Computed values

Compound  Space group  Functional  Result
NiZn5  Amm2  DFT (r2SCAN)  mean Bader basin volume (Ni) 12.8 Å³; mean Bader basin volume (Zn) 13.2 Å³
Mg11Ni4Ga9  No. 65  DFT (r2SCAN)  mean Bader basin volume (Mg) 6.5 Å³; mean Bader basin volume (Ni) 22.8 Å³; mean Bader basin volume (Ga) 27.4 Å³